Calculated properties

single He atom on freestanding graphene with one N-substituted nanopore (six-carbon ring removed, all 6 rim C atoms replaced)
functional: transition-state theory on HSE06-D3(BJ) on r²SCAN+rVV10 geometries
remark: not checked against measurements; rough, by a factor of ten or more; no tunnelling
log10 of the permeation rate per pore in s⁻¹ from the gas at 1 bar and 25 °C: 6.4
log10 of the permeation rate per pore in s⁻¹ from the gas at 1 bar and 400 °C: 7.1

single CO molecule on freestanding graphene with a pore formed by removing one six-carbon ring and capping each of the 6 edge atoms with one H
functional: transition-state theory on r²SCAN+rVV10
remark: not checked against measurements; rough, by a factor of ten or more; no tunnelling
log10 of the permeation rate per pore in s⁻¹ from the gas at 1 bar and 25 °C: -24.2
log₁₀ of the preexponential factor A in s⁻¹ for crossing the membrane, per opening, from gas at 25 °C and 1 bar: 3.9
log10 of the permeation rate per pore in s⁻¹ from the gas at 1 bar and 400 °C: -8.0
log₁₀ of the preexponential factor A in s⁻¹ for crossing the membrane, per opening, from gas at 400 °C and 1 bar: 4.5